PtTe$_{5}$ in Cmmm, Sb at the Pt position (Sb$_\text{Pt}$), 1/6 substitution by optPBE-vdW (remark: doubtful: it includes the strain energy of another functional's geometry) => substitutional energy 0.67 eV
ε-tricobalt nitride, Al at the Co position (Al$_\text{Co}$), 1/18 substitution by r2SCAN => substitutional energy -1.09 eV
YScIn2N4 in P21/m, Zr substituting for Y, 1 in 4 by HSE06 => substitutional energy 0.90 eV
(010) LaYIrGa surface in Amm2, 4.2 Å slab by PBEsol => vacuum work function 2.45 eV
(001) YRe$_{4}$Si$_{2}$ surface in P4$_{2}$/mnm, 6.2 Å slab by PBEsol => computed VBM–CBM gap 0.00 eV
Pb6Cd2SeTe7 in Pm by DD-RSH-CAM => computed largest spacing between adjacent energy levels near the Fermi level 0.706 eV, computed energy gap between occupied and unoccupied states 0.706 eV
ordered YSc$_{0.75}$In$_{0.25}$N$_{2}$ in Imm2, Hf at the Y position (Hf$_\text{Y}$) (site 4 of 4), 1/8 substitution by r2SCAN => a-axis length 4.713 Å, b lattice parameter 4.713 Å, c-axis length 18.78 Å, ⟨d$_{NN}$⟩ (dopant site, 6-fold coordination) 2.269 Å, volume change per atom -1.788 %
Nb$_{2}$CuAl$_{3}$ in P6$_{3}$/mmc by revTPSS (remark: doubtful: it includes the strain energy of another functional's geometry) => heat of formation -0.43 eV atom⁻¹
Rb$_{2}$PdF$_{5}$ in P4/mmm, neutral F self-interstitial (F$_\text{i}$), 32-atom simulation cell, with respect to the elemental phases by LAK (remark: doubtful: it includes the strain energy of another functional's geometry) => ΔE$_{f}$ -1.27 eV
Zr$_{4}$SnSe$_{5}$Te$_{5}$ in P3m1 by LDA => DOS within ~0.4 eV of E$_{F}$ 0.288 states/eV per atom
(101) Nb$_{2}$Co$_{2}$In surface in P4/mbm, 5.6 Å slab by r2SCAN => vacuum work function 3.93 eV
LiNbO2 in P63/mmc, Ag substituting for Nb, 1 in 8 by vdW-DF2 (remark: doubtful: the moment doesn't fit the electron count, so bands are partly filled on this k-mesh) => computed largest spacing between adjacent energy levels near the Fermi level 0.372 eV, computed energy gap between occupied and unoccupied states 0.000 eV
(110) Fe$_{3}$Al$_{2}$B$_{2}$ surface in Cmmm, 8.5 Å slab by HISS => DOS within ~0.2 eV of E$_{F}$ 0.198 states/eV per atom, spin polarization near the Fermi level -4.56 %, largest atomic spin magnetic moment 2.813 μ_B
potassium hexafluoroiridate(V) in R-3m by LDA (remark: doubtful: it includes the strain energy of another functional's geometry) => heat of formation -2.17 eV atom⁻¹
C40 TiSi2 in P6222, (0001) surface, 4.4 Å film by HSE06 (remark: doubtful: it includes the strain energy of another functional's geometry) => E$_{surf}$ 2.00 J m-2
magnesium aluminum oxide in Cmcm, Zn at the Mg position (Zn$_\text{Mg}$), 1/6 substitution by HSE06 => substitutional energy 2.90 eV
InAgLi2Cl6 in R3, Va_Li^× defect (site 1 of 2), 30-atom host supercell, chemical potentials taken from the elemental phases by PBEsol => ΔE$_{f}$ 3.87 eV
zinc aluminum telluride in P-42m, In at the Zn position (In$_\text{Zn}$), 1/4 substitution by MS1 => net spin magnetic moment per cell 0.925 μ_B, largest atomic spin magnetic moment 0.209 μ_B
Ti$_{6}$PtNiSi$_{8}$ in Pm, neutral Ti-site vacancy (V$_\text{Ti}$) (site 6 of 6), 32-atom simulation cell, with respect to the elemental phases by LDA (remark: doubtful: it includes the strain energy of another functional's geometry) => ΔE$_{f}$ 2.39 eV
WAl$_{12}$ in Im-3, Li at the Al position (Li$_\text{Al}$), 1/48 substitution by r2SCAN+SOC => DOS within ~0.4 eV of E$_{F}$ 0.350 states/eV per atom
Al7P2As3Sb2 in R3m, neutral As vacancy (site 3 of 3), 56-atom cell by r2SCAN (remark: doubtful: the moment doesn't fit the electron count, so bands are partly filled on this k-mesh) => net spin magnetic moment per cell 0.701 μ_B, largest atomic spin magnetic moment 0.066 μ_B
HoH$_{2}$O$_{2}$Cl in P2$_{1}$/m by mBEEF => heat of formation -2.22 eV atom⁻¹
chalcopyrite lithium aluminum telluride by HSEsol => computed largest spacing between adjacent energy levels near the Fermi level 2.968 eV, computed energy gap between occupied and unoccupied states 2.968 eV
Tl$_{4}$ZrTe$_{4}$ in C2/m, I at the Te position (I$_\text{Te}$) (next to 4 Tl and 2 Zr), 1/12 substitution by PET-MAD-S 1.6 (machine-learned potential) => substitutional energy -0.34 eV